Simulation summary

At the r²SCAN+rVV10 level, amorphous Zn0.63In0.16Si0.11Sn0.1Ox (remark: a learned potential made the glass) shows a mass density ρ_m of 5.628 g cm⁻³, a Young modulus of 104.509 GPa, an average number of nearest neighbors per cation of 4.624, an average bond length of 1.999 Å and an energy of formation of -1.832 eV atom⁻¹.

According to r²SCAN+rVV10, amorphous tin indium oxide (Sn0.74In0.26O1.87) (remark: a learned potential made the glass) has a mass density ρ_m of 6.732 g cm⁻³, a Young modulus of 129.873 GPa, an average number of nearest neighbors per cation of 5.871, an average bond length of 2.092 Å and an energy of formation of -1.759 eV atom⁻¹.

At the r²SCAN+rVV10 level, amorphous Sn0.51Ga0.39Zn0.1Ox (remark: a learned potential made the glass) shows a dens. of 6.03 g cm⁻³.

According to r²SCAN+rVV10, amorphous Sn66Al28In6 oxide (remark: a learned potential made the glass) has a mass density ρ_m of 5.853 g cm⁻³, a Young modulus of 131.047 GPa, an average number of nearest neighbors per cation of 5.552, an average bond length of 2.015 Å and an energy of formation of -2.101 eV atom⁻¹.

According to a learned potential, amorphous Si-Al-Ti-O-N (cation ratio Si:Al:Ti = 53:41:6, N/(N+O) = 0.26) has a ρ_mass of 2.757 g cm⁻³, a number density of 80.455 atoms/nm³ and a coordination number averaged over all cations of 4.164.

According to r²SCAN+rVV10, amorphous Si61Sr21Ge18 oxide (remark: a learned potential made the glass) has a mass density ρ_m of 3.131 g cm⁻³, a Young modulus of 65.248 GPa, an average number of nearest neighbors per cation of 4.602, an average bond length of 1.954 Å and an energy of formation of -2.815 eV atom⁻¹.

According to DFT (r2SCAN), amorphous Fe–Ni–B (51 at.% Fe, 34 at.% Ni and 15 at.% B) (remark: a learned potential made the glass) has a dens. of 7.84 g cm⁻³.

According to r²SCAN+rVV10, amorphous arsenic-sulfur (30 at.% As and 70 at.% S) (remark: a learned potential made the glass) has a dens. of 2.78 g cm⁻³.

At the r²SCAN+rVV10 level, amorphous Ta0.53Ti0.36Ge0.11Ox (remark: a learned potential made the glass) shows a mass density ρ_m of 6.157 g cm⁻³, a Young modulus of 97.293 GPa, an average number of nearest neighbors per cation of 5.456, an average bond length of 1.929 Å and an energy of formation of -2.971 eV atom⁻¹.

At the r²SCAN+rVV10 level, amorphous Ge–Sb–Se–S (27 at.% Ge, 25 at.% Sb, 24 at.% Se and 24 at.% S) (remark: a learned potential made the glass) shows a mass density ρ_m of 4.549 g cm⁻³, a Young modulus of 26.458 GPa, a mean number of nearest neighbours of 2.827, an average bond length of 2.507 Å and an energy of formation of -0.131 eV atom⁻¹.

At the r²SCAN+rVV10 level, amorphous In61Mg20Zn19 oxide (remark: a learned potential made the glass) shows a dens. of 6.03 g cm⁻³.

At the DFT (r2SCAN) level, amorphous Fe–P (84 at.% Fe and 16 at.% P) (remark: a learned potential made the glass) shows a dens. of 7.20 g cm⁻³.